Computed values

r2SCAN run on hexagonal NTa2 (P-31m), neutral missing Ta atom finished: energy to create a vacancy of the most electropositive constituent = 2.59 eV, net magnetic moment of the vacancy supercell relative to the pristine supercell = 0.00 Bohr magnetons
r2SCAN run on (30-32) PdSnY surface (P-62m) finished: γ_surf = 1.16 J/m²
r2SCAN run on (102) RuTmZn surface (Pnma) finished: γ_surf = 1.52 J/m²
r²SCAN+rVV10 run on K2NiF4-type Ca2GeO4 finished: G = 99 GPa, elastic modulus = 245 GPa